Simulation summary

gas-phase dissociative electron attachment e⁻ + GaCl2(OMe) → GaCl2 + OCH3⁻ | B2GP-PLYP-D3(BJ)//ωB97X-D3(BJ) (remark: not checked against measurements) | thermochemical threshold energy at 0 K: 2.20 eV
InGaZnO₄ in the amorphous phase, O atom (bonded to 1 In and 2 Ga; to 2 In and 2 Ga without the defect; 2.00 Å from the defect) at an O vacancy holding one H (charge +1; as H on metal; the missing O was bonded to 1 In, 1 Ga and 1 Zn; nearest metals In at 1.9 Å, Ga at 2.3 Å, Zn at 2.4 Å, In at 2.8 Å and In at 3.4 Å) | HSE06 on r²SCAN geometries (remark: such values missed their lab check; a learned potential made the glass) | quadrupole coupling C_Q of ¹⁷O: 5.34 MHz